Calculated properties

ωB97M-V//ωB97X-D3(BJ) gives the GeH(OH) + OH⁺ product channel in the gas-phase dissociation of GeH(OH)2⁺ (remark: not checked against measurements) an energy change on dissociation at 0 K of 8.21 eV.

ωB97M-V//ωB97X-D3(BJ) predicts that the gas-phase dissociation MoEtCl4⁺ (rearranged) → MoCl4 + C2H5⁺ (remark: not checked against measurements) has an energy change on dissociation at 0 K of 1.16 eV.